Relaxed structures from a DFT study of interstitial H near the interface of Al2O3 on Si(001)

They can include metastable forms and reference structures, such as a clean host or a free molecule. Learned potentials proposed many of the starting structures, and made any amorphous part.

A periodic cell (Al54H5O93Si104, charge -1), relaxed in r2SCAN:
256
Lattice="10.8885 0 0 0 10.8885 0 0.0498 0.3116 31.9149" pbc="T T T"
O 1.45 4.251 0.032
O 4.039 7.104 0.097
Si 8.374 2.59 0.544
Si 0.239 5.306 0.522
Si 5.11 5.932 0.527
Si 6.009 10.44 0.491
Si 7.739 8.774 0.633
Si 10.701 0.451 0.675
Si 2.564 3.199 0.69
Si 3.047 8.265 0.709
Si 6.871 1.349 1.836
Si 1.386 6.973 1.8
Si 6.807 6.985 1.834
Si 9.567 4.176 1.87
Si 9.498 9.709 1.875
Si 1.434 1.56 1.953
Si 4.108 4.352 1.975
Si 4.315 9.689 1.995
Si 5.518 2.852 3.147
Si 2.845 0.167 3.229
Si 8.207 5.602 3.156
Si 0.039 8.328 3.165
Si 8.211 0.148 3.344
Si 0.01 2.867 3.318
Si 2.711 5.671 3.306
Si 5.546 8.28 3.37
Si 6.859 4.231 4.54
Si 1.42 9.686 4.547
Si 4.159 1.551 4.593
Si 1.386 4.26 4.639
Si 9.561 6.972 4.553
Si 9.569 1.513 4.68
Si 4.108 6.971 4.67
Si 6.885 9.654 4.704
Si 5.495 5.573 5.948
Si 0.075 0.138 5.963
Si 5.492 0.172 5.985
Si 2.774 2.887 5.964
Si 8.196 2.906 5.976
Si 0.023 5.63 5.965
Si 8.251 8.294 6.01
Si 2.751 8.351 5.979
Si 1.417 1.513 7.332
Si 6.853 1.535 7.348
Si 4.136 4.238 7.323
Si 9.563 4.264 7.334
Si 6.852 6.935 7.334
Si 1.399 6.979 7.337
Si 4.116 9.698 7.342
Si 9.612 9.678 7.34
Si 2.758 0.152 8.713
Si 8.239 0.162 8.682
Si 0.036 2.881 8.679
Si 5.482 2.894 8.698
Si 2.778 5.604 8.676
Si 8.213 5.603 8.714
Si 0.061 8.337 8.714
Si 5.489 8.319 8.683
Si 4.125 1.523 10.04
Si 1.401 4.249 10.03
Si 6.873 9.685 10.034
Si 9.578 1.519 10.076
Si 6.857 4.235 10.068
Si 4.136 6.953 10.059
Si 9.57 6.995 10.056
Si 1.401 9.686 10.101
Si 5.526 0.187 11.371
Si 2.743 2.863 11.383
Si 8.184 2.857 11.441
Si 0.051 5.633 11.379
Si 5.538 5.622 11.429
Si 2.758 8.287 11.426
Si 8.228 8.357 11.436
Si 0.022 0.151 11.471
Si 4.159 4.192 12.687
Si 9.54 4.298 12.706
Si 4.179 9.691 12.67
Si 1.402 1.528 12.807
Si 1.345 6.98 12.808
Si 6.911 6.988 12.823
Si 6.837 1.486 12.852
Si 9.562 9.677 12.871
Si 2.808 5.542 13.982
Si 10.848 2.955 14.067
Si 5.536 8.425 14.091
Si 2.835 10.976 14.062
Si 5.432 2.865 14.169
Si 8.221 5.558 14.191
Si 10.763 8.19 14.247
Si 8.172 0.142 14.285
Si 4.136 6.987 15.239
Si 1.384 9.643 15.319
Si 1.478 4.189 15.362
Si 4.108 1.442 15.545
Si 9.503 1.674 15.539
Si 6.794 4.198 15.533
Si 6.797 9.642 15.72
Si 9.383 6.521 16.026
Si 0.475 0.597 16.401
Si 2.18 2.268 16.556
Si 2.671 8.17 16.599
Si 5.6 5.876 16.657
Si 0.579 5.797 16.782
H 8.783 5.365 16.896
Si 7.936 2.752 17.04
Si 5.61 0.401 17.076
Si 7.885 8.009 17.107
O 1.61 7.029 17.178
O 6.65 6.918 17.438
O 6.974 1.364 17.499
H 4.738 5.279 17.701
H 0.187 0.316 17.842
O 3.599 8.75 17.785
O 2.22 2.346 18.227
O 0.524 5.026 18.237
O 8.228 3.304 18.511
O 8.421 8.725 18.457
O 5.211 0.363 18.726
Al 1.63 0.846 19.27
Al 1.135 3.612 19.252
O 1.535 10.018 19.305
Al 7.035 0.906 19.387
Al 3.706 8.322 19.453
O 8.789 0.604 19.607
O 2.574 4.659 19.602
O 0.367 2.052 19.682
O 5.387 7.64 19.657
O 5.513 4.69 19.822
Al 1.201 6.035 19.75
O 7.949 5.634 19.854
Al 6.293 6.203 19.98
O 2.261 7.476 20.017
Al 8.632 9.643 19.959
Al 7.568 3.797 20.144
O 10.713 7.191 20.097
O 6.561 2.272 20.345
Al 4.469 0.24 20.412
Al 0.865 8.768 20.356
O 6.898 10.204 20.381
O 2.917 1.074 20.493
Al 9.838 1.623 20.611
Al 3.98 4.43 20.57
O 0.357 4.657 20.602
Al 9.131 6.653 20.695
O 4.266 9.442 20.717
O 10.179 9.619 20.803
Al 5.995 8.744 20.991
O 8.087 8.122 21.102
O 9.064 3.148 21.153
O 4.167 3.047 21.641
O 6.142 6.597 21.778
O 5.199 0.741 21.972
O 10.613 0.937 22.035
O 3.444 5.496 21.996
Al 2.866 1.887 22.065
Al 5.864 2.495 22.09
O 6.937 4.05 22.065
Al 10.439 4.452 22.132
O 1.387 9.206 22.114
O 9.102 5.709 22.228
O 1.571 3.083 22.402
Al 10.66 10.04 22.509
Al 4.683 6.472 22.74
O 6.213 9.135 22.758
O 7.379 1.665 22.924
Al 8.226 8.443 22.893
Al 6.674 10.928 22.909
Al 8.344 3.116 22.959
Al 2.199 4.638 22.952
O 0.742 5.598 23.059
Al 7.239 5.58 23.083
O 10.012 8.306 23.184
O 2.202 0.861 23.326
O 3.997 7.963 23.261
O 8.356 10.213 23.261
O 10.092 3.18 23.428
Al 2.443 8.767 23.404
Al 0.458 1.826 23.479
Al 10.924 6.989 23.938
O 5.31 2.738 23.984
O 5.507 5.583 23.992
O 7.673 7.149 23.962
O 10.77 10.814 24.24
O 7.974 4.352 24.302
Al 4.995 9.175 24.284
O 3.01 4.146 24.426
O 5.748 10.825 24.517
O 1.483 7.835 24.571
Al 4.77 4.218 24.706
O 3.21 9.738 24.748
Al 9.155 10.484 24.836
Al 2.15 0.444 25.081
Al 5.088 1.423 25.095
O 1.056 2.064 25.277
O 10.268 6.166 25.355
Al 8.886 5.07 25.585
Al 7.417 7.681 25.644
O 3.456 1.573 25.697
O 5.729 8.288 25.652
O 8.572 9.048 25.709
Al 2.331 3.165 25.837
O 8.577 0.612 26.189
Al 2.028 8.455 26.182
O 7.737 6.102 26.447
O 1.443 10.232 26.435
O 4.513 4.351 26.487
O 5.888 2.018 26.57
O 1.864 4.915 26.555
O 9.888 4.231 26.806
O 3.489 7.443 26.759
Al 0.298 5.759 26.906
Al 3.408 5.709 27.056
Al 7.372 1.377 27.174
O 0.823 7.534 27.175
Al 5.202 8.116 27.419
Al 8.243 9.759 27.366
O 2.749 2.897 27.725
Al 4.741 2.873 27.677
O 7.264 8.298 27.69
Al 0.419 10.871 27.74
Al 9.687 2.989 27.988
O 9.951 9.731 27.965
O 7.976 2.659 28.171
Al 7.631 6.598 28.171
O 7.067 10.897 28.218
O 10.628 1.53 28.33
O 5.671 6.549 28.265
O 4.695 9.435 28.377
O 9.455 6.896 28.525
Al 10.664 8.139 28.477
O 0.529 5.24 28.676
O 4.442 1.362 28.775
O 3.332 5.285 28.84
Al 2.713 1.55 28.943
Al 1.919 4.203 28.852
O 1.81 10.949 28.929
O 5.616 3.784 28.955
Al 5.466 10.763 29.117
O 7.975 5.235 29.293
Al 5.014 5.406 29.415
Al 7.299 3.646 29.526
Al 9.828 5.42 29.613
O 9.918 3.526 29.677
O 1.655 2.705 29.882
O 0.585 8.585 29.884
Al 10.861 2.087 30.177
Al 1.414 9.951 30.372
O 5.714 10.927 30.835
O 0.403 0.439 31.024
O 5.536 5.564 31.032
O 7.545 3.167 31.147
O 10.3 6.027 31.163
H 8.204 8.711 31.161
H 3.427 2.886 31.523
O 2.638 9.632 31.494
O 9.795 1.998 31.874

A periodic cell (Al54H5O93Si104, net moment 1 μB), relaxed in r2SCAN:
256
Lattice="10.8885 0 0 0 10.8885 0 0.0498 0.3116 31.9149" pbc="T T T"
O 1.448 4.254 0.033
O 4.029 7.101 0.106
Si 0.235 5.306 0.528
Si 5.101 5.931 0.536
Si 6 10.438 0.498
Si 8.37 2.586 0.554
Si 7.73 8.772 0.64
Si 10.692 0.444 0.687
Si 2.559 3.2 0.696
Si 3.041 8.263 0.718
Si 6.858 1.349 1.842
Si 1.376 6.975 1.807
Si 6.796 6.986 1.841
Si 9.56 4.178 1.874
Si 9.484 9.707 1.885
Si 1.426 1.561 1.956
Si 4.096 4.355 1.984
Si 4.306 9.69 2.002
Si 2.834 0.168 3.232
Si 5.506 2.853 3.15
Si 8.195 5.602 3.158
Si 0.026 8.327 3.171
Si 8.197 0.149 3.349
Si 10.888 2.867 3.32
Si 2.699 5.674 3.311
Si 5.535 8.281 3.375
Si 6.843 4.233 4.542
Si 1.405 9.691 4.548
Si 4.143 1.555 4.594
Si 1.37 4.264 4.64
Si 9.542 6.975 4.554
Si 9.554 1.517 4.681
Si 4.093 6.975 4.674
Si 6.869 9.658 4.707
Si 5.478 5.577 5.948
Si 0.058 0.142 5.963
Si 5.475 0.177 5.983
Si 2.757 2.892 5.962
Si 8.179 2.908 5.975
Si 10.891 5.633 5.959
Si 8.233 8.299 6.01
Si 2.734 8.355 5.978
Si 1.398 1.519 7.33
Si 6.832 1.539 7.346
Si 4.115 4.244 7.322
Si 9.543 4.27 7.329
Si 6.831 6.941 7.333
Si 1.373 6.986 7.327
Si 4.097 9.707 7.338
Si 9.591 9.686 7.338
Si 2.74 0.16 8.708
Si 8.216 0.167 8.681
Si 0.016 2.89 8.673
Si 5.46 2.899 8.694
Si 2.745 5.61 8.662
Si 8.193 5.607 8.708
Si 0.038 8.344 8.708
Si 5.467 8.329 8.678
Si 4.103 1.529 10.039
Si 1.383 4.251 10.027
Si 4.093 6.966 10.034
Si 9.547 7.002 10.047
Si 6.847 9.692 10.033
Si 9.547 1.541 10.066
Si 6.829 4.247 10.057
Si 1.372 9.7 10.089
Si 5.503 0.196 11.371
Si 2.723 2.867 11.384
Si 8.154 2.875 11.433
Si 0.021 5.63 11.368
Si 5.488 5.637 11.392
Si 2.739 8.314 11.409
Si 8.193 8.345 11.427
Si 10.893 0.183 11.451
Si 4.149 4.196 12.675
Si 9.516 4.304 12.707
Si 4.154 9.703 12.672
Si 1.38 1.544 12.812
Si 6.816 1.503 12.845
Si 1.372 6.941 12.775
Si 6.841 6.993 12.799
Si 9.5 9.724 12.827
Si 2.821 5.534 13.997
Si 10.811 2.956 14.067
Si 8.166 5.585 14.147
Si 10.893 8.347 14.111
Si 5.507 8.444 14.092
Si 2.833 11.014 14.058
Si 5.43 2.888 14.163
Si 8.132 0.16 14.287
Si 1.493 4.141 15.341
Si 4.14 6.987 15.254
Si 9.24 7.271 15.367
Si 1.43 9.698 15.387
Si 9.479 1.672 15.538
Si 6.801 4.217 15.548
Si 4.077 1.5 15.555
Si 6.7 9.73 15.724
Si 0.436 0.612 16.445
H 10.177 6.164 16.434
Si 2.156 2.262 16.593
Si 2.673 8.148 16.613
Si 5.658 5.922 16.66
Si 0.698 5.672 16.845
Si 7.865 8.173 17.039
Si 5.56 0.474 17.099
Si 7.942 2.75 17.053
O 1.553 7.029 17.141
O 6.817 6.919 17.325
O 6.951 1.405 17.521
H 4.85 5.381 17.774
O 3.604 8.698 17.801
H 0.129 0.302 17.871
O 2.237 2.326 18.26
O 0.563 4.979 18.296
O 8.516 8.756 18.393
O 8.272 3.36 18.488
O 5.188 0.384 18.743
Al 1.645 0.817 19.308
Al 1.165 3.574 19.326
O 1.543 9.993 19.29
Al 7.039 0.886 19.407
Al 3.754 8.266 19.464
O 8.801 0.608 19.608
O 5.453 7.61 19.619
O 0.382 2.021 19.71
O 2.591 4.636 19.651
O 5.514 4.671 19.847
Al 1.228 6.005 19.837
O 7.965 5.621 19.878
Al 8.664 9.636 19.936
Al 6.307 6.166 20.043
O 2.291 7.449 20.024
O 10.74 7.164 20.135
Al 7.614 3.782 20.162
O 6.599 2.271 20.347
O 6.919 10.162 20.315
Al 4.469 0.204 20.436
Al 0.887 8.755 20.369
O 2.918 1.034 20.536
Al 9.848 1.601 20.64
Al 3.998 4.406 20.616
O 0.368 4.628 20.645
Al 9.152 6.636 20.729
O 4.306 9.396 20.714
O 10.198 9.61 20.799
Al 6.044 8.713 20.986
O 8.102 8.109 21.096
O 9.083 3.131 21.17
O 4.183 3.01 21.66
O 6.138 6.603 21.801
O 5.248 0.711 21.96
O 3.457 5.476 22.03
O 10.629 0.915 22.054
Al 2.868 1.872 22.098
Al 5.888 2.476 22.101
O 6.953 4.043 22.08
O 1.403 9.194 22.12
Al 10.458 4.433 22.18
O 9.117 5.687 22.254
O 1.58 3.071 22.423
Al 10.664 10.019 22.522
Al 4.688 6.464 22.778
O 6.247 9.126 22.755
O 7.398 1.653 22.934
Al 8.229 8.435 22.904
Al 6.696 10.916 22.94
Al 8.356 3.104 22.985
Al 2.211 4.62 22.991
O 0.758 5.588 23.085
Al 7.249 5.563 23.12
O 10.021 8.288 23.18
O 4.008 7.963 23.272
O 8.381 10.205 23.268
O 2.215 0.843 23.354
Al 2.452 8.769 23.426
Al 0.463 1.79 23.517
O 10.102 3.154 23.455
O 5.327 2.717 23.997
O 5.52 5.563 24.012
Al 0.044 6.982 23.962
O 7.683 7.138 23.974
O 7.987 4.336 24.324
Al 5.005 9.166 24.301
O 10.78 10.802 24.253
O 3.029 4.117 24.447
O 5.761 10.813 24.528
O 1.488 7.838 24.586
Al 4.786 4.195 24.732
O 3.23 9.733 24.764
Al 9.166 10.476 24.854
Al 2.175 0.433 25.114
Al 5.103 1.409 25.119
O 1.071 2.045 25.302
O 10.272 6.158 25.372
Al 8.896 5.057 25.61
O 3.474 1.565 25.725
Al 7.427 7.67 25.663
O 5.737 8.272 25.659
O 8.58 9.039 25.715
Al 2.337 3.157 25.869
O 8.585 0.605 26.198
Al 2.035 8.44 26.207
O 4.518 4.336 26.507
O 7.738 6.086 26.458
O 1.455 10.219 26.452
O 5.901 2.01 26.587
O 1.869 4.912 26.552
O 9.9 4.22 26.823
O 3.497 7.428 26.77
Al 0.307 5.746 26.926
Al 3.409 5.695 27.075
Al 7.384 1.367 27.193
O 0.831 7.521 27.193
Al 5.206 8.101 27.428
Al 8.25 9.746 27.378
Al 4.746 2.859 27.695
O 7.273 8.283 27.691
O 2.745 2.892 27.75
Al 0.425 10.86 27.755
Al 9.696 2.978 28.006
O 9.958 9.718 27.973
O 7.985 2.651 28.186
Al 7.634 6.583 28.183
O 7.075 10.883 28.229
O 10.633 1.518 28.346
O 5.677 6.538 28.277
O 4.701 9.425 28.377
O 9.462 6.879 28.526
Al 10.668 8.127 28.492
O 0.54 5.225 28.694
O 4.443 1.35 28.784
Al 1.925 4.19 28.898
O 3.335 5.275 28.859
O 1.811 10.936 28.945
Al 2.715 1.537 28.962
O 5.619 3.773 28.971
Al 5.469 10.751 29.124
O 7.979 5.224 29.306
Al 5.019 5.397 29.429
Al 7.302 3.636 29.537
Al 9.832 5.409 29.624
O 9.924 3.516 29.694
O 1.659 2.686 29.912
O 0.581 8.572 29.902
Al 10.861 2.073 30.193
Al 1.407 9.941 30.387
O 5.709 10.919 30.843
O 0.392 0.426 31.038
O 5.536 5.56 31.047
O 7.541 3.158 31.159
O 10.295 6.028 31.171
H 8.198 8.709 31.169
H 3.435 2.892 31.537
O 2.634 9.633 31.507
O 9.788 1.991 31.889

A periodic cell (Al54H5O93Si104, net moment 1 μB), relaxed in r2SCAN:
256
Lattice="10.8885 0 0 0 10.8885 0 0.0498 0.3116 31.9149" pbc="T T T"
O 1.444 4.219 0.027
O 4.015 7.069 0.097
Si 8.358 2.56 0.537
Si 0.232 5.274 0.524
Si 5.094 5.904 0.524
Si 5.986 10.409 0.493
Si 7.714 8.738 0.637
Si 10.684 0.418 0.666
Si 2.55 3.162 0.699
Si 3.028 8.235 0.706
Si 6.852 1.318 1.833
Si 1.369 6.941 1.805
Si 6.783 6.951 1.843
Si 9.55 4.142 1.867
Si 9.477 9.673 1.871
Si 1.411 1.523 1.956
Si 4.092 4.32 1.976
Si 4.293 9.654 1.999
Si 5.495 2.812 3.149
Si 2.817 0.124 3.234
Si 8.183 5.56 3.159
Si 0.011 8.287 3.169
Si 8.186 0.109 3.341
Si 10.871 2.827 3.32
Si 2.69 5.633 3.309
Si 5.516 8.241 3.377
Si 6.833 4.186 4.546
Si 4.133 1.508 4.596
Si 1.36 4.218 4.64
Si 9.534 6.928 4.558
Si 1.391 9.642 4.554
Si 9.541 1.471 4.684
Si 4.081 6.929 4.68
Si 6.859 9.616 4.705
Si 0.043 0.091 5.969
Si 5.462 0.126 5.991
Si 2.744 2.841 5.966
Si 8.165 2.856 5.985
Si 5.465 5.525 5.954
Si 10.88 5.579 5.97
Si 8.218 8.249 6.012
Si 2.716 8.302 5.99
Si 1.387 1.464 7.336
Si 4.104 4.188 7.33
Si 9.53 4.213 7.344
Si 1.362 6.925 7.348
Si 6.82 6.888 7.339
Si 9.577 9.629 7.346
Si 4.083 9.651 7.349
Si 6.819 1.485 7.361
Si 2.723 0.102 8.721
Si 8.2 0.103 8.695
Si 5.442 2.84 8.711
Si 10.893 2.826 8.687
Si 2.741 5.545 8.687
Si 8.172 5.55 8.723
Si 0.016 8.28 8.723
Si 5.452 8.267 8.689
Si 1.373 4.18 10.047
Si 6.827 9.628 10.05
Si 4.087 1.467 10.059
Si 9.543 1.464 10.081
Si 6.809 4.188 10.08
Si 4.1 6.897 10.064
Si 9.522 6.939 10.071
Si 1.362 9.627 10.1
Si 5.481 0.126 11.392
Si 2.706 2.793 11.419
Si 8.145 2.805 11.435
Si 10.899 5.567 11.379
Si 2.73 8.241 11.426
Si 5.476 5.562 11.453
Si 8.155 8.276 11.461
Si 10.883 10.985 11.472
Si 4.102 4.138 12.732
Si 9.511 4.227 12.704
Si 4.135 9.628 12.702
Si 1.368 1.447 12.842
Si 6.802 1.441 12.847
Si 1.353 6.882 12.791
Si 9.478 9.652 12.849
Si 6.819 6.926 12.874
Si 10.808 2.885 14.072
Si 2.732 5.453 14.073
Si 10.858 8.255 14.137
Si 2.808 10.902 14.118
Si 5.42 2.819 14.175
Si 8.213 5.511 14.185
Si 5.43 8.356 14.172
Si 8.115 10.99 14.295
Si 4.042 6.891 15.349
Si 1.367 4.1 15.417
Si 9.484 1.598 15.537
Si 6.806 4.155 15.537
Si 1.384 9.58 15.455
Si 4.09 1.414 15.564
Si 9.547 6.908 15.561
Si 6.717 9.646 15.742
Si 0.442 0.557 16.468
Si 2.167 2.231 16.575
Si 5.676 5.858 16.663
Si 2.527 7.986 16.76
Si 7.972 2.713 17.038
Si 7.966 8.064 17.006
Si 5.589 0.426 17.123
Si 0.049 5.983 17.224
O 6.85 6.86 17.308
O 6.967 1.379 17.523
O 1.414 6.935 17.464
O 0.43 4.433 17.619
H 4.918 5.286 17.789
O 3.551 8.605 17.836
H 0.112 0.31 17.9
O 2.283 2.353 18.238
H 10.058 6.372 18.346
O 8.563 8.727 18.362
O 8.317 3.355 18.459
O 5.198 0.393 18.767
Al 1.049 3.673 19.119
Al 1.685 0.899 19.276
O 1.6 10.069 19.291
Al 7.068 0.91 19.405
Al 3.825 8.312 19.502
O 8.835 0.642 19.559
O 2.462 4.771 19.609
O 5.522 7.667 19.609
O 0.414 2.084 19.701
O 5.425 4.763 19.821
O 7.988 5.621 19.876
Al 8.716 9.643 19.887
Al 6.33 6.185 20.027
Al 7.73 3.789 20.138
Al 1.332 6.169 20.089
O 2.395 7.576 20.21
O 6.647 2.33 20.314
O 0.144 4.814 20.319
O 10.856 7.314 20.342
O 6.997 10.182 20.299
Al 0.951 8.896 20.428
Al 4.464 0.264 20.462
O 2.912 1.082 20.559
Al 9.897 1.583 20.616
Al 3.921 4.465 20.553
Al 9.245 6.602 20.712
O 4.375 9.452 20.734
O 10.228 9.731 20.787
Al 6.111 8.756 20.962
O 8.181 8.11 21.069
O 9.178 3.144 21.162
O 4.156 3.073 21.619
O 6.194 6.641 21.786
O 5.332 0.766 21.923
Al 2.716 2.062 22.01
O 7.003 4.077 22.031
Al 10.587 4.364 22.025
O 3.482 5.562 21.977
O 10.613 0.973 22.095
Al 5.905 2.539 22.059
O 1.515 3.383 22.1
O 9.185 5.656 22.24
O 1.415 9.354 22.168
Al 10.624 10.077 22.535
Al 4.736 6.512 22.741
O 6.302 9.167 22.733
O 7.459 1.71 22.914
Al 2.245 4.739 22.95
O 0.815 5.725 22.893
Al 8.258 8.453 22.864
Al 6.757 10.976 22.894
Al 8.418 3.163 22.96
Al 7.294 5.586 23.073
O 10.046 8.346 23.186
O 8.434 10.236 23.225
O 4.044 7.994 23.268
O 2.11 1.147 23.37
Al 2.493 8.814 23.4
O 10.171 3.205 23.471
Al 0.33 1.73 23.669
O 5.349 2.757 23.946
Al 0.071 7.013 23.896
O 7.715 7.157 23.942
O 5.528 5.582 23.976
Al 5.048 9.235 24.243
O 7.997 4.358 24.297
O 10.742 10.869 24.295
O 3.001 4.099 24.374
O 5.845 10.863 24.502
O 1.527 7.877 24.563
O 3.292 9.914 24.574
Al 4.772 4.218 24.679
Al 9.125 10.494 24.853
Al 2.233 0.495 25.088
Al 5.146 1.452 25.071
O 10.333 6.136 25.296
O 1.047 2.039 25.432
Al 8.923 5.082 25.561
Al 7.419 7.685 25.623
O 5.735 8.313 25.625
O 3.514 1.627 25.696
O 8.56 9.056 25.699
Al 2.345 3.185 25.866
O 8.577 0.621 26.196
Al 1.99 8.407 26.224
O 7.776 6.118 26.425
O 1.518 10.206 26.408
O 4.495 4.346 26.456
O 1.889 4.938 26.501
O 5.916 2.038 26.56
O 3.484 7.452 26.747
O 9.902 4.242 26.8
Al 0.316 5.724 26.889
Al 3.42 5.714 27.061
Al 7.38 1.381 27.19
O 0.793 7.504 27.175
Al 5.214 8.124 27.4
Al 8.246 9.758 27.37
O 2.756 2.917 27.75
Al 4.74 2.865 27.66
O 7.263 8.295 27.681
Al 0.452 10.878 27.697
O 9.977 9.731 27.923
Al 9.708 2.988 27.982
O 7.996 2.662 28.172
O 5.665 6.537 28.226
Al 7.639 6.591 28.156
O 7.074 10.894 28.225
O 10.637 1.519 28.325
O 4.699 9.433 28.361
O 9.447 6.896 28.539
Al 10.651 8.136 28.478
O 0.545 5.22 28.663
O 4.449 1.355 28.758
O 3.334 5.293 28.843
Al 2.721 1.547 28.948
O 5.617 3.782 28.934
Al 1.932 4.198 28.919
O 1.819 10.943 28.913
Al 5.466 10.755 29.117
O 7.974 5.226 29.279
Al 5.024 5.406 29.403
Al 7.298 3.639 29.519
Al 9.831 5.41 29.609
O 9.931 3.518 29.675
O 1.659 2.681 29.903
O 0.591 8.574 29.87
Al 10.856 2.064 30.174
Al 1.417 9.942 30.359
O 5.692 10.906 30.838
O 0.398 0.417 31.016
O 5.537 5.556 31.023
O 7.537 3.15 31.138
O 10.306 6.008 31.159
H 8.175 8.667 31.165
H 3.422 2.843 31.542
O 2.627 9.606 31.492
O 9.776 1.965 31.865
